Simulation summary

crystal; symmetry; method; calculated min. direct gap [eV]
Hg2AuBSe4; I-4, #82; SOGGA11-X; 1.724